Simulation summary

r²SCAN gives YMo$_{2}$N$_{5}$ [C2, no. 5] a heat of formation of -0.76 eV/atom. r²SCAN predicts that Cu$_{3}$MnGa$_{2}$Se$_{6}$ [Fdd2, no. 43] has a largest atomic magnetic moment of 4.10 μ_B, a μ$_{0M}$ of 0.18 T, an abs(P(E$_{F}$)) of 98 % and a FM stabilisation energy against the most favourable competing order of 30 meV per magnetic atom.